Task: estimate the ωB97M-V/SMD//B3LYP-D4 with no outer waters result for aqueous [Ga(C2H8N2)(OH)(H2O)3]²⁺ (octahedral, singlet, ligand bound by 2 amine N; ligand, in any protonation state: ethylenediamine).
Answer: highest occupied orbital eigenvalue ε_H -10.947 eV, E(LUMO) (may correspond to a diffuse state) 0.321 eV, solvation free energy (continuum model) -913.9 kJ mol⁻¹ and electric dipole moment with respect to the center of mass 7.63 D

Q: What does ωB97M-V//ωB97X-D3(BJ) give for the gas-phase dissociative electron attachment e⁻ + Ni(allyl) → Ni⁻ + allyl (remark: not checked against measurements)?
A: The thermodynamic threshold (T = 0 K) is 0.95 eV.

Q: What does RPBE give for cubic Si (Fd-3m) (under (111)[-1-12] shear, all other stress components relaxed)?
A: The shear stress (true) at 21% applied shear strain is 11.4 GPa and the shear stress (true) at 22.8% applied shear strain is 11.8 GPa.

Task: estimate the RPBE//r²SCAN+rVV10 result for the reaction Ru(dmbd)(CO)3 → Ru(CO)3* + dmbd* (Ru(dmbd)(CO)3 = tricarbonyl(2,3-dimethylbutadiene)ruthenium) on bare Mo(110) (1.12 nm² cell) (remark: not checked against measurements).
Answer: ΔE, separated reactants → adsorbed products, annealed surface -2.39 eV

Q: What does harmonic transition-state theory on RPBE//rev-vdW-DF2 give for the reaction Ir(C2H4)2(Cp)* → Ir(cyclo[CCHCHCHCH])(C2H4)2* + H* on Al/Ir-terminated IrAl(110) (remark: the reactant is unbound in this method, so this means little)?
A: The log10 k_f(200 °C) in s⁻¹ is 10.3, the log10 k_f(300 °C) in s⁻¹ is 10.6 and the log10 k_f(400 °C) in s⁻¹ is 10.9.

Q: What does LAK on r²SCAN geometries give for an O atom (neighbours Ga at 1.84 Å (which has 3 O), Ga at 1.84 Å (4 O), In at 2.27 Å (5 O); 2.92 Å from the defect) at an O vacancy (charge +1; the missing O was bonded to 1 In, 2 Ga and 1 Zn; nearest metals Ga at 2.0 Å, In at 2.4 Å, Ga at 2.5 Å, Ga at 2.8 Å and Zn at 2.9 Å) in amorphous InGaZnO4 (remark: a learned potential made the glass; it may ionize in a larger cell; this form is never the stable one in HSE06)?
A: The s-channel spin population in the atom's projector augmented-wave sphere is 0.007 electrons and the p spin population ρ_p inside the atom's PAW sphere is 0.051 electrons.

Q: What does r²SCAN+rVV10 give for NaCl-type GaN with 8.33% Ca and 8.33% Hf substitution on the cation sublattice (unstressed, disorder represented by a single Ga40Ca4Hf4N48 quasirandom cell)?
A: The mean atomic charge of Ga from Bader analysis is 1.71 e, the mean atomic charge of Hf from Bader analysis is 2.44 e, the mean atomic charge of Ca from Bader analysis is 1.44 e and the mean atomic charge of N from Bader analysis is -1.75 e.

Task: estimate the RPA+rSE@PBEsol//r²SCAN+rVV10 result for HCl on free-standing monolayer MoS2 with 1/16 of the top-layer S atoms removed (non-dissociative adsorption, θ = 0.72 nm⁻²) (remark: not checked against measurements).
Answer: adsorption energy E_ads (negative = exothermic) -0.20 eV